Calculated properties

A neutral germanium antisite on the gold site (Ge_Au) (site 2 of 3) in La2Au4AgGe3 [P-4m2, tetragonal] (30-atom cell) was studied in HISS, where its density of states within about 0.4 eV of the Fermi level equals 0.310 states/eV per atom. A neutral vacant gallium site (Va_Ga) in Sr3GaO [Pm-3m, cubic] (40-atom cell) was studied in DFT (r2SCAN), where its density of states within about 0.4 eV of the Fermi level equals 0.552 states/eV per atom. Substitutional molybdenum on the vanadium site (Mo_V) (site 1 of 9) in V9Te8 [P1, triclinic] (1 in 18) was studied in DFT (r2SCAN), where its density of states within about 0.4 eV of the Fermi level equals 0.602 states/eV per atom. Substitutional potassium on the strontium site (K_Sr) (9-fold site) in Sr5Ag2Zn [Fmmm, orthorhombic] (1 in 20) was studied in DFT (PBEsol), where its density of states within about 0.4 eV of the Fermi level equals 0.755 states/eV per atom. A neutral La-on-Au antisite in CaLaAuCu [F-43m] (32-atom cell) was studied in DFT (r2SCAN), where its density of states within about 0.4 eV of the Fermi level equals 0.711 states/eV per atom. Within r²SCAN+rVV10, a neutral vacant manganese site (Va_Mn) in MnFe2Al [F-43m, cubic] (32-atom cell) is found to have a density of states within about 0.4 eV of the Fermi level of 0.907 states/eV per atom, a spin polarisation near the Fermi level of -4.11 %, a net spin moment of the cell of 17.16 μB and a largest spin moment on one atom of 3.385 μB. Within hybrid DFT (HSE06), ScAuAl [P-62c] is found to have a density of states within about 0.4 eV of the Fermi level of 0.333 states/eV per atom. VNbO4 [C2/m] was studied in PBEsol+SOC, where its density of states within about 0.4 eV of the Fermi level equals 0.486 states/eV per atom, its largest spin moment on one atom equals 1.748 μB and its largest orbital moment on one atom, in size equals 0.065 μB. Hf2CoRh [P4/mmm] was studied in MS-PBEl (remark: doubtful: the cells may be in different spin or electronic states, so their differences needn't come from the stated change), where its density of states within about 0.4 eV of the Fermi level equals 0.979 states/eV per atom. Within hybrid DFT (HSE06), substitutional rubidium on the barium site (Rb_Ba) (site 1 of 2) in Ba2PtCu [R3m, rhombohedral] (1 in 14) is found to have a density of states within about 0.4 eV of the Fermi level of 0.564 states/eV per atom. Within DFT (LDA), La3Zn8GaIn3 [P1, triclinic] (close pair) is found to have a density of states within about 0.4 eV of the Fermi level of 0.412 states/eV per atom. A neutral vacant potassium site (Va_K) (site 2 of 2) in K3TiNb2O9 [P-3m1, trigonal] (30-atom cell) was studied in HSEsol, where its density of states within about 0.4 eV of the Fermi level equals 0.376 states/eV per atom. Cr8Ru5 [R-3m, rhombohedral] was studied in DFT (PBEsol), where its density of states within about 0.4 eV of the Fermi level equals 1.014 states/eV per atom, its shear modulus (Hill average) equals 113.0 GPa, its Young's modulus (Hill average) equals 300.4 GPa, its elastic constant C11 equals 461.6 GPa, its elastic constant C12 equals 218.7 GPa and its elastic constant C13 equals 198.9 GPa. Within DFT (LDA), Ti3Sb [Pm-3n, cubic] is found to have a density of states within about 0.4 eV of the Fermi level of 1.528 states/eV per atom. ScTiNi4Al2 [P4/mmm, tetragonal] was studied in v2-sregTM, where its density of states within about 0.4 eV of the Fermi level equals 0.683 states/eV per atom. ScCuAlSn [Pmmm, orthorhombic] was studied in rev-vdW-DF2, where its density of states within about 0.4 eV of the Fermi level equals 0.373 states/eV per atom. Within DFT (PBEsol), a neutral Pd-on-Se antisite in Pd8Zn2Se [P4/mmm] (44-atom cell) is found to have a density of states within about 0.4 eV of the Fermi level of 0.778 states/eV per atom. Within DFT (PBEsol), Mg2Au [C2/m] is found to have a density of states within about 0.4 eV of the Fermi level of 0.279 states/eV per atom. Within r²SCAN+SOC, a neutral vacant copper site (Va_Cu) (9-fold site) in AgCu2Al [P4mm, tetragonal] (32-atom cell) is found to have a density of states within about 0.4 eV of the Fermi level of 0.265 states/eV per atom. Y5AgZn2 [Fmmm] was studied in DFT (r2SCAN), where its density of states within about 0.4 eV of the Fermi level equals 1.041 states/eV per atom. Within DFT (PBEsol), ScCoP [Pnma] is found to have a density of states within about 0.4 eV of the Fermi level of 0.686 states/eV per atom. Within DFT (r2SCAN), Si substituting for Ge (site 2 of 4) in Y3Mn2Ge7 [Cmmm] (7.14% Si) is found to have a density of states within about 0.4 eV of the Fermi level of 0.543 states/eV per atom. Within DFT (LDA), substitutional gallium on the silicon site (Ga_Si) (next to 3 Ni and 6 Ti) in TiNiSi [P-62m, hexagonal] (1 in 9) is found to have a density of states within about 0.4 eV of the Fermi level of 0.722 states/eV per atom. A neutral vacant copper site (Va_Cu) (next to 6 Al and 6 Cu) in Pt2Cu3Al2 [R3m, rhombohedral] (28-atom cell) was studied in DFT (r2SCAN), where its density of states within about 0.4 eV of the Fermi level equals 0.416 states/eV per atom.